Calculated properties

According to ωB97M-V//ωB97X-D3(BJ), gaseous CH2FCF3 (name: 1,1,1,2-tetrafluoroethane) (remark: the ion is at best metastable) has a C 2p weight in the added electron's orbital for the strongly elongated anion of 64 %, a F 2p weight in the added electron's orbital for the strongly elongated anion of 30 % and a root-mean-square radius of the extra electron's orbital in the much stretched anion of 1.6 Å.